First-principles data

When CdHg4Se5 (I-4m2) is calculated with DFT (PBE), the formation enthalpy is -0.28 eV atom⁻¹. When Mg2 N4 Si1 Sn1 (I-4) is calculated with PET-OMat-S+D3(BJ) (machine-learned potential), the formation enthalpy is -0.90 eV atom⁻¹.